Computed values

Calculations on Fe2Co2N (P4/mmm) with DFT (PBEsol) yield a net magnetization of 1.59 μB/atom.
With DFT (PBEsol), we obtain for Co4FeMnNi2 (P3m1) (periodic 1/1 multilayer) a calculated density of 9.267 g/cm^3, a mean nearest-neighbour (NN) spacing of 2.419 Å, a length of lattice vector a of 2.453 Å, a lattice parameter c of 15.95 Å, a mean interatomic distance between iron and its 12 nearest neighbouring atoms of 2.472 Å and a mean interatomic distance between manganese and its 12 nearest neighbouring atoms of 2.432 Å.
Calculations on Hf2Co4SiGe (P4/mmm) (1 + 1 superlattice) with DFT (PBEsol) yield an atomic volume of 12.8 A^3/atom.
Calculations on Co2HfSi (P4/mmm) with DFT-LDA yield an enthalpy of formation of -0.56 eV per atom.
Calculations on BiO3Ru (R3c) with r2SCAN meta-GGA yield a theoretical VBM–CBM gap of 0.00 eV.
Calculations on ScTlSeS (P2/m) (1 + 1 superlattice) with DFT (PBE) yield a conduction-band effective mass of 0.82 m_e.
Calculations on a 2D slab of O2Sn (bilayer, 180° twist, O on top of Sn) with HSEsol (remark: doubtful) yield a valence band maximum below the vacuum level of 9.53 eV.
Calculations on MnCrNi2As2 (Pm) (2 + 2 superlattice) with DFT (PBEsol) yield a calculated density of 8.072 g/cm^3, a mean nearest-neighbour (NN) spacing of 2.350 Å, a length of lattice vector a of 5.995 Å, a lattice parameter b of 3.593 Å, a lattice parameter c of 7.147 Å and a β (conventional cell) of 91.17 degrees.
Calculations on a sheet of InGaSSe (two layers, turned 180°, Se over In) with RPBE+D3 (remark: doubtful) yield an E_vac − E_CBM of 4.98 eV.
With r2SCAN meta-GGA, we obtain for a sheet of SnSe2 an E_vac − E_CBM of 5.21 eV.
With r2SCAN meta-GGA, we obtain for Cs2SnBr3Cl3 (R3m) (1 + 1 superlattice) a conduction-band effective mass of 0.49 m_e.
Calculations on AsB2In2N2Sb (R3m) (periodic 1/1 multilayer) with PET-OMat-S (machine-learned potential) yield an atomic volume of 16.5 A^3/atom.
With PBE+D3(BJ), we obtain for Se2Te2VW (P3m1) an enthalpy of formation of -0.40 eV per atom.
With MACE-MPA-0 (machine-learned potential), we obtain for a sheet of TaS2 (remark: doubtful: it includes the strain energy of another functional's geometry) an enthalpy of formation of -1.05 eV per atom.
With DFT (PBEsol), we obtain for MgO3Si (C2/m) (remark: doubtful: it includes the strain energy of another functional's geometry) an enthalpy of formation of -2.65 eV per atom. In experiments on MgO3Si (α1), the formation enthalpy is -1548.9 kJ/mol (298 K).
With DFT (PBEsol), we obtain for CsCl-type BrCs (Pm-3m) a conduction-band effective mass of 0.30 m_e.
With PBE+D3(BJ), we obtain for a 2D slab of Ce2I2Te (bilayer, parallel stacking, I over I) a length of lattice vector a of 4.343 Å, a mean nearest-neighbour (NN) spacing of 3.146 Å, a distance between the outermost atomic planes of 19.41 Å and a center-to-center interlayer distance of 11.72 Å.
With DFT (PBE), we obtain for antiperovskite CNi3Zn a theoretical VBM–CBM gap of 0.00 eV.
With HSE06 hybrid DFT, we obtain for Zn3Cd3S2Se2Te2 (Pm) (1 + 1 superlattice) a theoretical VBM–CBM gap of 1.43 eV.
Calculations on a 2D slab of B2CTe (bilayer, 180° twist, B on top of Te) with r2SCAN meta-GGA yield a D(E) averaged from about 0.2 eV below to about 0.2 eV above E_F of 0.228 states/eV per atom.
Calculations on Bi2FeO6Ru (R3) (periodic 1/1 multilayer) with revTPSS yield a D(E) averaged from about 0.4 eV below to about 0.4 eV above E_F of 0.633 states/eV per atom, a spin polarisation near the Fermi level of 4.29 % and a maximum local spin moment of 3.748 Bohr magnetons.
Calculations on a 2D slab of I2Mg (bilayer, 180° twist, I on top of I) with r2SCAN+D3(BJ) yield a valence band maximum below the vacuum level of 6.66 eV.
With MACE-MPA-0 (machine-learned potential), we obtain for CoIr2NiRu4 (P4/mmm) (periodic 1/1 multilayer) a B_0 of 314 GPa.
Calculations on GePdPtSi (Pm) (periodic 1/1 multilayer) with WC yield a D(E) averaged from about 0.4 eV below to about 0.4 eV above E_F of 0.272 states/eV per atom.